- molybdenite (MoS2) (space group P63/mmc, hexagonal), P_S–V_Mo complex, 2H polytype, at the measured lattice, charge -3, atom: Mo with 5 S at 2.36 to 2.42 Å and 1 P at 2.47 Å, 2.5 Å from the defect: PBEsol ΔSCF on r2SCAN geometries (remark: such values missed their lab check, which had only other elements; an unsure alignment) Mo 3d BE shift vs. pristine crystal -1.81 eV
- monoclinic HfO2(010) between Mo(110) electrodes with 5.6 more O per nm², Mo atom (bonded to 1 O at 2.03 Å, 8 Mo at 2.51 to 3.23 Å and 1 Y at 3.56 Å; bonded to the added Y; in the electrode's outer plane) at Y on Hf's site (3.0 Å into the monoclinic HfO2(010) from the electrode's outer plane) in a stack: PBEsol ΔSCF on r2SCAN geometries (remark: atoms' shifts narrowly missed their lab check; one small model of the interface; atoms move off their sites) XPS binding-energy shift of Mo 3d from the same atom's defect-free value -0.13 eV, initial-state Mo 3d binding energy shift relative to the same atom in the defect-free structure -0.20 eV, contribution of final-state screening to the molybdenum 3d XPS shift compared with the same atom without the defect 0.07 eV
- metal-insulator-metal stack (amorphous SiO2, Mo(110) electrodes, O excess of 1.8 atoms/nm²), Mo atom (bonded to 1 C at 1.96 Å, 1 O at 2.22 Å and 6 Mo at 2.58 to 3.31 Å; bonded to the added C; in the electrode's outer plane) at interstitial C (0.3 Å outside the electrode's outer plane) in a stack: r2SCAN ΔSCF (remark: atoms' shifts narrowly missed their lab check; one small model of the interface; the stack has a lower, rebuilt form) XPS binding-energy shift of Mo 3d from the same atom's defect-free value 0.28 eV
- bixbyite In2O3, Mo_In–Zn_In complex, charge +2, on the In site with 6 O at 2.13 to 2.23 Å, atom: Mo with 6 O at 1.81 to 2.18 Å, part of the defect: HSE06 ΔSCF on r2SCAN geometries (remark: such values missed their lab check, which had only other elements) Mo 3d XPS chemical shift vs. Mo on the In site (q = +3) -0.51 eV